Computed values

r²SCAN predicts that an oxygen self-interstitial in monoclinic ZrO2 (No. 14) (charge state +2) (remark: such values missed their lab check) has an initial-state O 1s core-level shift ΔE_B with respect to the perfect crystal for the atom at 0.0 Å from the defect centre of 6.02 eV, an initial-state O 1s core-level binding-energy shift relative to the perfect crystal (single atom 1.5 Å from the defect center, lower value of the 2 inequivalent sites at that distance) of 3.52 eV, an O 1s BE(defective) − BE(pristine), initial state only, single atom, higher-valued of 2 kinds of site at 1.5 Å from the defect centre of 3.60 eV, an initial-state O 1s core-level binding-energy shift relative to the perfect crystal (single atom 2.4 Å from the defect center, lower value of the 2 inequivalent sites at that distance) of 0.31 eV, an O 1s BE(defective) − BE(pristine), initial state only, single atom, higher-valued of 2 kinds of site at 2.4 Å from the defect centre of 0.40 eV and an initial-state O 1s core-level shift ΔE_B with respect to the perfect crystal for the atom at 2.7 Å from the defect centre of 0.27 eV.